First-principles data

Formula; Symmetry; Case; Theory; Remark; Maximum site-projected spin moment [μ_B]; expt.
CdMnTe2; P3m1; (11-20) surface, 6.8 Å film; DFT-PBEsol; not the ground state; 4.273; -
CrNaSe₂; R3̄m; -; r²SCAN+rVV10; -; 2.957; ordered moment 2.3 μB (for Cr, neutron diffraction)
MnVO4; Pmn21; (100) surface, 4.3 Å film; WC; -; 3.753; -
MnO₃V; R32; -; PBE+U; -; 4.167; -